DFT results

compound	space group	method	Zr 4d PDOS per atom integrated over occupied states	band center ε_4d − E$_F$ of occupied Zr states [eV]	Ni 3d PDOS per atom integrated over occupied states	band center ε_3d − E$_F$ of occupied Ni states [eV]	Bi 6s PDOS per atom integrated over occupied states	band center ε_6s − E$_F$ of occupied Bi states [eV]
Zr$_6$NiBi$_2$	P$\bar{6}$2m	DFT-r2SCAN	3.1	-1.61	8.7	-2.52	1.6	-11.76